crystal  space group  case  method  remark  result
gallium zinc oxide (amorphous, 5 Ga per 1 Zn)  -  Ga atom (with a share of the trapped electrons; neighbours O at 1.87, 1.88 and 1.93 Å; nearest metal Ga at 2.40 Å; 1.57 Å from the defect) at an O vacancy (charge 0; the missing O was bonded to 3 Ga; nearest metals Ga at 1.4 Å, Ga at 1.6 Å, Ga at 2.6 Å, Ga at 3.3 Å and Ga at 3.3 Å)  HSE06 ΔSCF on r2SCAN geometries  not checked against measurements; a learned potential made the glass; includes a lasting rearrangement of the glass  Ga 2p core-level binding energy shift relative to the Ga average in the defect-free film -0.31 eV
interfacial diffusion of Mg along the N-terminated Rh(111)–TiN(111) coincidence boundary  -  surface cell ratio 16:13, misorientation 13.9°, ε1 = -0.4% and ε2 = -0.4% in TiN  r²SCAN  this method missed its lab check; an idealized interface  Em of the substitutional Mg–Rh vacancy pair along [-101] 1.95 eV; Em of the substitutional Mg–Rh vacancy pair along [1-21] 1.95 eV
AlCl3 adsorbed on an Al/Ni-terminated NiAl(110) slab already carrying 1.2 iPr-dad per nm²  -  1.64 nm² cell, iPr-dad: 1,4-diisopropyl-1,4-diazabutadiene  optB88-vdW//rev-vdW-DF2  the same calculation in rev-vdW-DF2 missed its lab check on clean surfaces; the clean surface's cell may differ in width  ΔΔE_ads vs. clean surface (positive = weaker binding) -0.48 eV
non-crystalline In–Ga–Zn oxide with [In]:[Ga]:[Zn] = 3:1:1  -  In atom (with a share of the trapped electrons; neighbours O at 2.08, 2.14 and 2.17 Å; nearest metal In at 2.93 Å; 5.39 Å from the defect) at interstitial H (charge -1; as a hydroxyl; nearest metals Ga at 2.5 Å, In at 2.6 Å, In at 2.6 Å, Ga at 2.6 Å and In at 3.1 Å)  r²SCAN  not checked against measurements; a learned potential made the glass; metals trap two of the electrons, and in HSE06 such forms are almost never as stable as charge +1; without the cell's charged background, about 0.2 eV higher per unit of positive charge; with the core hole its sign may differ  initial-state In 1s core-level shift (CLS) from the mean In binding energy in the defect-free film 0.54 eV; In 1s binding energy shift in the initial-state approximation, relative to the same atom without the defect 0.46 eV
hydroxylated anatase TiO2(001), with 4.7 terminal OH per nm²  -  surface Ti atom (bonded to 6 O; 1.4 Å below the adsorbate-free surface's top heavy atom; one of 2 alike) beside intact adsorbed butanal, coverage 0.78 per nm²  r2SCAN on r2SCAN+rVV10 geometries  the real surface's full reconstruction is left out; at best metastable, as a reacted form is lower; a bond of the surface opens  ground-state Bader charge of Ti 2.35 e; Bader charge of Ti with the core hole (hole charge included) 2.15 e; initial-state ΔBE(Ti 2p3/2) range across like atoms (max − min) 0.15 eV
reaction Hf(MeCp)(NH3)* → Hf(MeCp)* + NH3* on Hf/N-terminated HfN(100)  -  -  optB88-vdW//rev-vdW-DF2  the same calculation in rev-vdW-DF2 missed its lab check  reaction barrier measured from the adsorbed reactant 0.72 eV
a bilayer of GaSe-type Ga2SSe (Se-Ga-Ga-S from the bottom) on ZrS2 midway between AbC AbbA and AbC BccB stacking  -  sites lettered from the bottom, anions in capitals, strained to a common lattice  rev-vdW-DF2  not checked against measurements; sensitive to the choice of valence shells  energy relative to AbC AbbA stacking 21.48 meV per unit cell; perpendicular distance between facing atomic planes of neighbouring layers 3.184 angstrom
reaction of adsorbed RhCl(CO)2 with adsorbed AlH3 to form adsorbed AlH3Cl and Rh(CO)2 on Rh(111)  -  -  harmonic transition-state theory on optB88-vdW//rev-vdW-DF2  the same calculation in rev-vdW-DF2 missed its lab check on barriers; a ligand is bound by another atom than usual  log10 kb (s⁻¹ per site, unit coverages) at 300 °C 0.0
MoN  Pnma  interstitial boron (B_i), a further low-energy defect structure, 3 N adjacent to the B atom, which lies 1.65 Å from the closest ideal N site  r²SCAN  -  energy quantum of the softest of the three localised boron vibrations with the host held fixed 71 meV; B vibrational energy ħω (middle of three modes, frozen host lattice) 81 meV; highest B vibrational frequency ħω in the rigid-lattice approximation 87 meV
solid Zr(C5H5)2(CH6B)Cl (CH6B has SMILES [BH3-]C)  -  P21/c molecular crystal with 8 formula units in the primitive unit cell  PBE0-D4//rev-vdW-DF2  the same calculation in rev-vdW-DF2 missed its lab check on differences between like compounds  energy of sublimation in the static-lattice approximation 102.4 kJ mol⁻¹; heat of sublimation at 298 K (approximated as static energy − 2RT) 97.5 kJ mol⁻¹; DFT-D4 dispersion term in the electronic sublimation energy 92.7 kJ mol⁻¹
amorphous In-Ga-Zn oxide (In:Ga:Zn = 4:1:1)  -  O atom (bonded to 2 In and 1 Ga; 3.11 Å from the defect) at an O vacancy (charge +2; the missing O was bonded to 2 In and 1 Ga; nearest metals Ga at 2.2 Å, In at 2.3 Å, In at 2.4 Å, Zn at 3.0 Å and In at 3.0 Å)  r²SCAN  such values missed their lab check; a learned potential made the glass; includes a lasting rearrangement of the glass  C_Q (e²qQ/h) of ¹⁷O 2.00 MHz; EFG asymmetry parameter η 0.11
α-Al2O3  R-3c  Ge on Al's site next to Hf on Al's site, charge -1, spin 1/2, about C3 symmetry, nucleus: Ge with 3 O at 2.01 Å, part of the defect and with the most spin  HSE  the isotropic part lacks core polarization  ⁷³Ge principal hyperfine coupling constant of smallest magnitude -137 MHz; intermediate-magnitude principal value of the ⁷³Ge hyperfine tensor -137 MHz; ⁷³Ge principal hyperfine coupling constant (largest in magnitude) -229 MHz